HSE06-D3(BJ)//r²SCAN+rVV10 gives a neutral O atom on P's site in InP(001) 2×2 surface under H coverage (1 H/dimer, cell area 1.39 nm²) (remark: r2SCAN+rVV10 missed its lab check; includes a rearrangement of the surface; the dopant has lost some of that site's bonds) a segregation energy from the ninth atomic layer to the top atomic layer (a covered site) (negative if favourable) of -1.18 eV.